Simulation summary

amorphous indium gallium zinc oxide with an atomic ratio of In:Ga:Zn = 5:1:6, O atom (bonded to 2 In and 2 Zn at 1.95 to 2.24 Å), melt-quench model no. 3, without defects by r²SCAN with semicore states (remark: such values missed their lab check; a learned potential made the glass) => ¹⁷O C_Q -1.07 MHz
freestanding (111)-oriented Hf0.5Zr0.5O2 thin film 5 cation layers thick, cut from the ferroelectric orthorhombic Pca2_1 phase, polar axis: c, ordering: alternate Hf/Zr planes, positive face: F⁻ added, negative face: O → F, count on each face: 2 per 45 Å² cell by LDA on r²SCAN+rVV10 geometries (remark: not checked against measurements) => parent-crystal ΔE vs. bulk monoclinic (P21/c) 43.3 meV per cation
monoclinic gallium sesquioxide, Fe interstitial, charge state +1, 3 unpaired electrons, free-carrier scattering neglected, defect concentration 1 × 10²⁰ cm⁻³, directionally averaged by HSE06 (partly with r²SCAN force constants) + T-matrix and Boltzmann transport (remark: the same calculation in r2SCAN missed its lab check on dopants that give free carriers; the defect's scattering is probably a little low; leaves out scattering by the defect's spin or reorientation; probably a little high, from the phonon mesh; rough, as an atom is too loosely held to be harmonic) => relative lowering of the 300 K lattice thermal conductivity 24 %, excess thermal resistivity at 300 K 19 m K/kW
aqueous-phase [Ru(OH)(H2O)5]2+, octahedral, S = 1/2 by B3LYP-D4/C-PCM with no outer waters => O–H bond length for the most positively charged H 0.974 Å, ZPE correction 374.0 kJ mol⁻¹, ligancy of Ru 6
gas-phase reaction Al(CH3)2Cp → Al(CH3)2 + Cp by optB88-vdW//PBE0-D3(BJ) (remark: not checked against measurements) => ΔH_298K of reaction 307.0 kJ mol⁻¹
the gas-phase dissociative electron attachment e⁻ + AlCl(NH2)2 → AlCl(NH2) + NH2⁻ by CCSD(T)//ωB97X-D3(BJ) (remark: not checked against measurements) => thermodynamic energy threshold E_thr at 0 K 3.88 eV
Cu(111) (clean surface), reaction Ru(tmm)(CO)3 → Ru(tmm)(CO)2* + CO* (Ru(tmm)(CO)3 = tricarbonyl(trimethylenemethane)ruthenium) at a full inhibitor layer of benzotriazole (bound by benzotriazole → C6H4N3* + ½ H2; 4.7 per nm²), 10 Pa gas pressure, 1.48 nm² cell by transition-state theory on rev-vdW-DF2//r²SCAN+rVV10 (remark: not checked against measurements; a surface atom is drawn up, over an unknown barrier; from a constrained structure, not a true saddle; with estimated vibrations) => Arrhenius activation energy Ea with the adsorbed state as initial state, T = 250 °C 2.88 eV, log10 of the first-order rate constant for reaction of the adsorbed species, in s⁻¹, at 250 °C -14.7, lg of the reactive collision probability at the surface at 250 °C -29.9
parallel bilayer of InSe in AbbA AbbA stacking, out-of-plane pressure of 1 GPa, stacking labeled bottom to top, anions in uppercase by rev-vdW-DF2 (remark: not checked against measurements; sensitive to the choice of valence shells) => energy (enthalpy) relative to AbbA BccB stacking 155.64 meV per unit cell, spacing of the atomic planes bounding the van der Waals gap 3.577 Å
the gas-phase dissociative ionization e⁻ + ZrCl2(OMe) → ZrCl2⁺ + OCH3 + 2 e⁻ by r²SCAN-D4//ωB97X-D3(BJ) (remark: not checked against measurements) => thermodynamic energy threshold E_thr at 0 K 12.29 eV
reaction Ru(cymene)(chd)* → Ru(cyclo[CH2CHCHCHCHCH])(cymene)* + H* on Ru(0001) precovered with 0.6 cymene per nm², 1.59 nm² cell, chd: 1,3-cyclohexadiene, cymene: p-cymene by RPBE//rev-vdW-DF2 (remark: the top lies below the separated reactants or products) => transition-state destabilisation relative to the clean surface, both energies referenced to the gas (positive = less stable) 0.34 eV
(CH3)3CNH ligand loss from Mo((CH3)3CNH)(NH3)* to give Mo(NH3)* and (CH3)3CNH* on the Mo/N-terminated β-Mo2N(001) surface by r²SCAN+rVV10//rev-vdW-DF2 (remark: the same calculation in rev-vdW-DF2 missed its lab check) => ETS − EIS, with the adsorbed reactant as initial state 0.69 eV
Co(0001) (clean surface), tricarbonyl(trimethylenemethane)ruthenium adsorbed on a full inhibitor layer of 3-hexyne (bound by hexyne → C6H9* + ½ H2; 3.4 per nm²), 10 Pa gas pressure, 1.47 nm² cell by transition-state theory on r²SCAN+rVV10 (remark: not checked against measurements; with estimated vibrations) => log10(θ) at adsorption-desorption equilibrium for the intact molecule, 250 °C, reactions ignored -9.5
gaseous AsBr, name: arsenic monobromide by CCSD(T)//ωB97X-D3(BJ) (remark: not checked against measurements) => vertical IE 8.80 eV, adiabatic ionization energy 8.74 eV, VEA 1.23 eV, AEA 1.38 eV, vertical detachment energy (VDE) of the anion 1.45 eV
wurtzite Ga0.75Sc0.25N with 16.7% Al on the cation sublattice, fully relaxed, one Ga28Sc12Al8N48 SQS, uniform switching through the layered hexagonal (P6_3/mmc) structure by HSE06 on r²SCAN+rVV10 geometries => theoretical band gap Eg (at the transition state) 3.02 eV
amorphous indium gallium zinc oxide with an atomic ratio of In:Ga:Zn = 1:1:4, Zn atom (neighbours O at 1.95, 1.96 and 1.99 Å; H at 1.67 Å; nearest metal Zn at 2.79 Å; 1.67 Å from the defect) at interstitial H (charge -1; as H on metal; nearest metals Zn at 1.7 Å, Zn at 1.8 Å, Zn at 2.2 Å, Zn at 2.7 Å and Zn at 2.9 Å) by LAK on r²SCAN geometries (remark: such values missed their lab check; a learned potential made the glass; usually not the lowest form at this charge) => ⁶⁷Zn quadrupole coupling constant (C_Q) 16.9 MHz, asymmetry parameter of the nuclear quadrupole interaction 0.52
H adatom on clean Al(111), coverage of 0.91 nm⁻² by r²SCAN+rVV10 => substrate deformation energy E_def,sub 0.03 eV, interaction energy of the deformed adsorbate and surface -2.18 eV, nonlocal dispersion contribution to the adsorption energy -0.03 eV, ZPE change on adsorption 0.12 eV, maximum adsorbate vibrational wavenumber (harmonic approximation) 838 1/cm
oxygen-containing Σ75 asymmetric boundary (3 -4 0)/(2 -11 10) (52.2° misorientation) in RuAl (CsCl type), lowest-energy solute arrangement identified, 3.0 per nm² by PBEsol + Landauer transport (remark: the same calculation in r2SCAN missed its lab check on pure metals' clean boundaries) => RA_doped − RA_clean 0.212 fΩ m², AR 1.49 fΩ m², mean probability of electron backscattering into the (3 -4 0) grain for incidence from that grain 67.0 %, mean probability of electron backscattering into the (2 -11 10) grain for incidence from that grain 67.1 %, area-normalised Landauer conductance, G/A 0.4495 ×10¹⁵ S/m²
InAs (space group F-43m) doped with 6.6×10²⁰ cm⁻³ Te occupying 3.7% of the As sublattice, neutral dopant repeated periodically, cell clamped at the dopant-free r2SCAN+rVV10 lattice, SO coupling ignored by LAK on r²SCAN geometries (remark: not checked against measurements; the sampled k-points may miss some valleys) => Fermi energy measured from the bottom of the conduction band in the dopant-free host with as many added electrons and a uniform neutralizing background 1.213 eV
intermediate in the gas-phase ligand-exchange reaction Nb(CH3O)5 + Al(CH3)3 → Nb(CH3O)4(CH3) + Al(CH3O)(CH3)2, total spin 0, having both the existing and the new bonds by r²SCAN-D4//ωB97X-D3(BJ) (remark: not checked against measurements) => H_rel (298 K, separated reactants as zero) -121.8 kJ mol⁻¹
reaction SiH2(NH2)(NHSiH3) + H3PO4 → P(O)(OH)2(OSiH2NH2) + SiH3(NH2) in aqueous solution, pure water as a continuum only, non-dissociated solutes at 1 mol/L by LC-ωPBE-D3(BJ)/SMD//B3LYP-D4 (remark: checked against only a few measurements) => Gibbs free energy of reaction at 25 °C -44.6 kJ mol⁻¹
the reaction Ta(CH3)3Cl2* → Ta(CH3)2Cl2* + CH3* on Al-terminated Al3Ta(110) by optB88-vdW//rev-vdW-DF2 (remark: this method puts whole depositions too far uphill; an adsorbed state has a lower form, perhaps behind a barrier) => energy of reaction with all species adsorbed separately -1.75 eV
IrO2(110) (clean surface), surface Ir atom (bonded to 6 O; 1.2 Å below the surface's top heavy atom; one of 6 alike) by RPBE ΔSCF on r²SCAN+rVV10 geometries (remark: its lab check passed, but had no case like this; the thin slab distorts; its calibration, in a metal, may not carry over) => binding energy Eb of the iridium 4f7/2 level with respect to the Fermi energy after calibration to one experimental line 61.71 eV
detachment of acac from SiH2 in SiH2OC(CH3)(CHC(CH3)(O))* on Mo(110), with both fragments remaining adsorbed, acac: acetylacetonate by RPBE//rev-vdW-DF2 (remark: not checked against measurements) => energy of reaction with all species adsorbed separately -0.78 eV
methylated a-SiO2 slab modeling SiOCH, bearing 2.8 Si-CH3 groups and 1.4 OH groups per nm², reaction O-H* + HfI4 → O-HfI3* + HI, 10 Pa gas pressure, 1.45 nm² cell by transition-state theory on ωB97M-V//r²SCAN+rVV10 (remark: r2SCAN+rVV10 missed its lab check on sticking probabilities; one patch of a glass that a learned potential made; the slab may have a lower form) => log10(r_net / s⁻¹) per site at 150 °C, competing reactions neglected 3.6, log10(r_net / s⁻¹) per site at 250 °C, competing reactions neglected 2.7, log10(r_net / s⁻¹) per site at 350 °C, competing reactions neglected 2.1, log10(r_net / s⁻¹) per site at 450 °C, competing reactions neglected 1.6
perovskite modification of BaZrO3, coherently strained (111) film, biaxial ε∥ = -2%, P-1 symmetry by DD-PBE0 on r²SCAN+rVV10 geometries (remark: not checked against measurements; its symmetry isn't settled) => theoretical band gap Eg 5.06 eV
2H-MoSe2:V (P63/mmc, 12.5% Mo-site substitution, [V] = 2.0×10²¹ cm⁻³), layered crystal in bulk form, neutral dopant superlattice, r2SCAN+rVV10 cell parameters of the undoped host, SOC excluded by HSE06 on r²SCAN+rVV10 geometries (remark: not checked against measurements) => theoretical EC − EV of the undoped host 1.388 eV
zincblende Ge0.5Si0.5, substitutional Sr on the Si site by r²SCAN with HSE06 band edges => max. stable charge state q 1 e
decomposition of surface-bound CH2CH(CH2)O to surface-bound CH2CHCH2 and oxygen adatom on Rh(211) by optB88-vdW//rev-vdW-DF2 (remark: the same calculation in rev-vdW-DF2 missed its lab check) => ETS − EIS, with the adsorbed reactant as initial state 0.31 eV
gas-phase ligand-exchange reaction ZrF4 + Al(CH3)3 → Zr(CH3)F3 + Al(CH3)2F by collision-limit rate theory on ωB97M-V//ωB97X-D3(BJ) (remark: not checked against measurements; no saddle was found, and the real rate may be far lower; the pair may be trapped as a complex) => log10 k∞ at 100 °C (upper limit, k∞ in cm³ molecule⁻¹ s⁻¹) -10.6, log10 k∞ at 200 °C (upper limit, k∞ in cm³ molecule⁻¹ s⁻¹) -10.1, log10 k∞ at 300 °C (upper limit, k∞ in cm³ molecule⁻¹ s⁻¹) -9.9, log10 k∞ at 400 °C (upper limit, k∞ in cm³ molecule⁻¹ s⁻¹) -9.7
4H-carborundum, vacancy on the C sublattice neighboring substitutional N on the C site, lowest-energy configuration for each charge state by HSE06 hybrid DFT (remark: not checked against measurements) => minimum principal component of the elastic dipole tensor, charge state +1, Fermi level at the valence band maximum (positive for expansion) -15.3 eV, middle eigenvalue of the elastic dipole tensor, charge state +1, EF at the valence band maximum (positive for lattice expansion) -14.9 eV, P_max(q = +1, EF = E_VBM), largest eigenvalue of the elastic dipole tensor (positive = expansion) 8.6 eV
HfC (Fm-3m), Cu migration by the interstitial mechanism by RPBE on r²SCAN geometries (remark: not checked against measurements) => barrier to long-range 3D migration 1.39 eV, solution energy at the highest saddle point, relative to bulk Cu 6.89 eV
beta-trisilicon tetranitride, substitutional As on the Si site, net spin moment: 0 μB for charge -1, 1 μB for charge -2 by HSE06 hybrid DFT (remark: it has rearranged away from the named sites; one charge is never the lowest (negative U); the carrier changes its orbital on the way; such barriers missed their lab check, and real ones can be far lower) => Marcus barrier for electron capture in charge state -1 0.11 eV, Marcus barrier for hole capture in charge state -2 1.91 eV